Within r²SCAN+rVV10 with HSE06 band edges, a R-3m PtCoO2 (0001) contact to P6_3/mmc WSe2 (0001) (remark: this method failed a lab check: a barrier's change between two metals on one substrate) is found to have an n-type Schottky barrier height of 0.472 eV and a p-type Schottky barrier height of 0.944 eV.
Fm-3m LiCl (100) on F-43m GaP (110), fit 2 was studied in r²SCAN+rVV10 with HSE06 band edges, where its barrier height for holes going from LiCl to GaP equals -2.97 eV and its barrier height for electrons going from GaP to LiCl equals 2.71 eV.